First-principles data

crystal	system	method	remark	result
amorphous InGaZnO4 (cooled at 270 K/ps)	In atom (bonded to 6 O at 2.11 to 2.39 Å), defect-free, quenched sample 3	r2SCAN with semicore states	such values missed their lab check, which had only other elements; a learned potential made the glass	¹¹⁵In quadrupolar coupling constant C_Q -251 MHz
amorphous In-Ga-Zn oxide (In:Ga:Zn = 4:2:3)	In atom (bonded to 5 O and 1 H; to 6 O without the defect; 2.09 Å from the defect) at an O vacancy holding two H (charge +2; as one H on metal and a hydroxyl; the missing O was bonded to 3 In and 1 Zn; nearest metals In at 2.0 Å, Zn at 2.1 Å, In at 2.3 Å, In at 2.7 Å and Ga at 3.1 Å)	DFT-r2SCAN	such values missed their lab check, which had only other elements; a learned potential made the glass; the sign means little, as η is near 1	¹¹⁵In quadrupolar coupling constant C_Q -107 MHz; EFG tensor asymmetry 0.91
amorphous In-Zn oxide (In:Zn = 1:1)	In atom (neighbours O at 2.06, 2.16, 2.27 and 2.36 Å; H at 1.83 and 2.04 Å; nearest metal Zn at 3.38 Å; 1.83 Å from the defect) at an O vacancy holding two H (charge 0; as two H on metals; the missing O was bonded to 4 In; nearest metals In at 2.1 Å, In at 2.1 Å, In at 2.3 Å, In at 2.5 Å and In at 3.5 Å)	DFT-r2SCAN	such values missed their lab check, which had only other elements; a learned potential made the glass; includes a lasting rearrangement of the glass	¹¹⁵In quadrupolar coupling constant C_Q -293 MHz; EFG tensor asymmetry 0.58
non-crystalline In–Ga–Zn oxide with [In]:[Ga]:[Zn] = 2:1:1	In atom (bonded to 5 O and 1 H; to 6 O without the defect; 2.24 Å from the defect) at an O vacancy holding two H (charge +2; as one H on metal and a hydroxyl; the missing O was bonded to 2 In and 2 Zn; nearest metals Zn at 1.9 Å, In at 2.2 Å, In at 2.2 Å, Zn at 2.6 Å and Zn at 3.5 Å)	HSE06 on r2SCAN geometries	such values missed their lab check, which had only other elements; a learned potential made the glass; the sign means little, as η is near 1	¹¹⁵In quadrupolar coupling constant C_Q 147 MHz
amorphous In-Zn oxide (In:Zn = 1:2)	In atom (bonded to 6 O; 3.59 Å from the defect) at an O vacancy holding two H (charge +2; as one H on metal and a hydroxyl; the missing O was bonded to 2 In and 2 Zn; nearest metals Zn at 2.0 Å, In at 2.1 Å, In at 2.6 Å, Zn at 3.0 Å and Zn at 3.0 Å)	LAK on r2SCAN geometries	such values missed their lab check, which had only other elements; a learned potential made the glass	¹¹⁵In quadrupolar coupling constant C_Q 116 MHz
non-crystalline In–Ga–Zn oxide with [In]:[Ga]:[Zn] = 5:1:6	In atom (with a share of the trapped electrons; neighbours O at 2.15, 2.18 and 2.18 Å; nearest metal In at 3.07 Å; 2.86 Å from the defect) at interstitial H (charge -1; as a hydroxyl; nearest metals Zn at 2.4 Å, Zn at 2.5 Å, In at 2.5 Å, Zn at 2.5 Å and In at 2.9 Å)	LAK on r2SCAN geometries	such values missed their lab check, which had only other elements; a learned potential made the glass; metals trap two of the electrons, and in HSE06 such forms are almost never as stable as charge +1; includes a lasting rearrangement of the glass; the sign means little, as η is near 1	¹¹⁵In quadrupolar coupling constant C_Q -370 MHz; EFG tensor asymmetry 0.87
non-crystalline In–Ga–Zn oxide with [In]:[Ga]:[Zn] = 10:1:1	In atom (bonded to 5 O; 3.38 Å from the defect) at interstitial H (charge -1; as H on metal; nearest metals In at 1.8 Å, In at 2.7 Å, In at 2.7 Å, In at 3.1 Å and In at 3.1 Å)	DFT-r2SCAN	such values missed their lab check, which had only other elements; a learned potential made the glass; usually not the lowest form at this charge	¹¹⁵In quadrupolar coupling constant C_Q 117 MHz; EFG tensor asymmetry 0.41
amorphous In2O3	In atom (bonded to 6 O at 2.03 to 2.59 Å), defect-free, quenched sample 4	DFT-r2SCAN	such values missed their lab check, which had only other elements; a learned potential made the glass	¹¹⁵In quadrupolar coupling constant C_Q -268 MHz; EFG tensor asymmetry 0.67